Computed values

Compound & Space group & Case & Method & Remark & Result \\
\hline
TaSn$_3$Te$_6$Se$_2$ & Pm, #6 & - & r2SCAN+rVV10 & - & optical constant k at λ = 589 nm 1.615; refractive index at 193 nm 1.155; optical constant k at λ = 193 nm 2.265 \\
Bi$_4$SeTe$_5$ & P2/m, #10 & - & r2SCAN+D4 & doubtful & optical constant k at λ = 589 nm 3.434 \\
BiSbOS$_2$ & Cmc2$_1$, #36 & - & r2SCAN & doubtful: two programs disagree under PBEsol & optical constant k at λ = 589 nm 0.327 \\
Ga$_4$C$_3$ & C2/m, #12 & - & PBEsol & doubtful: two programs disagree under PBEsol & optical constant k at λ = 589 nm 0.226; refractive index at 193 nm 2.300 \\
Sc2In3AlN6 & P31m & - & PBEsol & doubtful & optical constant k at λ = 589 nm 0.217 \\
kesterite copper zinc germanium sulfide & - & gallium on the copper site (site 1 of 2), substituted fraction x = 1/8 & r2SCAN & doubtful: two programs disagree under PBEsol & optical constant k at λ = 589 nm 0.658 \\
GeS$_2$ & P4$_2$/nmc, #137 & - & rev-vdW-DF2 & doubtful & optical constant k at λ = 589 nm 0.195; optical constant k at λ = 193 nm 1.884 \\
Bi$_2$Sb$_2$SeTe$_5$ & P2/m, #10 & - & HLE16 & doubtful & optical constant k at λ = 589 nm 3.726 \\
SrPbH$_6$ & R$\bar{3}$, #148 & - & r2SCAN & doubtful: two programs disagree under PBEsol & optical constant k at λ = 589 nm 0.462 \\
Sn$_2$SeTe & I4$_1$/amd, #141 & - & PBEsol & doubtful: two programs disagree under PBEsol & optical constant k at λ = 589 nm 5.542 \\
Li$_4$Rh$_2$AlGa & P$\bar{4}$m2, #115 & - & SCAN+rVV10 & doubtful & optical constant k at λ = 589 nm 3.859; refractive index at 193 nm 1.155 \\
cubic SnO$_2$ & Pa$\bar{3}$, #205 & - & HSE06 & doubtful & optical constant k at λ = 589 nm 0.000 \\
ZnCd$_7$SeTe$_7$ & Pmm2, #25 & - & M08-SO & doubtful & optical constant k at λ = 589 nm 0.000; optical constant k at λ = 193 nm 2.495 \\
Ta$_2$NbMoB$_4$ & Amm2, #38 & - & PBEsol & doubtful: two programs disagree under PBEsol & optical constant k at λ = 589 nm 2.815; optical constant k at λ = 193 nm 2.338 \\
NaAg$_5$As$_2$S$_8$ & Pm, #6 & - & M08-HX & doubtful & optical constant k at λ = 589 nm 0.000 \\
NaCl-type HgS & - & - & mTASK & doubtful & optical constant k at λ = 589 nm 0.287 \\